First-principles data

With MACE-MPA-0 (machine-learned potential), we obtain for indium aluminum phosphide (InAlP2) [P-4m2, #115] (+3% [001] uniaxial strain) an E_strained − E_unstrained of 4.359 meV per atom and an applied uniaxial stress (σ > 0 for tension) of 1.988 GPa.
Calculations on the Li-Rh-Ga compound Li2RhGa [F-43m, #216] (under biaxial strain of +2.4% in the (001) plane) with N12 (remark: doubtful) yield an E_strained − E_unstrained of 4.615 meV per atom.